DFT results

With r²SCAN+rVV10, we obtain for the etch step (*O)SiF3 + NF3(g) → *ONF2 + SiF4(g) (NF3 breaking the last Si-O back bond; once the site has reacted with 1 HF) on amorphous SiO2 with 4.1 F per nm² (at the Si that starts bonded to F at 1.56, F at 1.57, F at 1.57 and O at 1.61 Å, whose 1.61 Å bond breaks, 1.45 nm² cell) (remark: one patch of a glass that a learned potential made; one site of one small amorphous model; the surface is metastable, as it has a lower form; charges from the smooth valence density) a net atomic charge of the reacting O in the TS from Bader analysis of -1.42 e, a net atomic charge of the reacting Si in the TS from Bader analysis of 3.30 e, a net atomic charge of the reacting N in the TS from Bader analysis of 0.94 e and a net atomic charge of the reacting F in the TS from Bader analysis of -0.79 e.